compound & space group & method & area of the smallest cell lattice-matched to silicon (111) to within 2% [Å²] & in-plane strain for the best simple epitaxial match to the silicon (111) substrate [%] \\
\hline
monoclinic AlTaO₄ & C2/m, #12 & r2SCAN & 39 & 1.9 \\
orthorhombic MnNi₂ & Immm, #71 & r2SCAN & 116 & 12.8 \\